Computed values

amorphous-phase InGaZnO4, Zn atom (bonded to 5 O; 2.73 Å from the defect) at an O vacancy holding one H (charge +1; as H on metal; the missing O was bonded to 1 In and 2 Ga; nearest metals Ga at 1.9 Å, Ga at 2.1 Å, In at 2.3 Å, Zn at 2.8 Å and Zn at 3.1 Å)
functional: HSE06 on r2SCAN geometries
remark: such values missed their lab check; a learned potential made the glass; includes a lasting rearrangement of the glass
⁶⁷Zn quadrupolar coupling constant C_Q: 13.6 MHz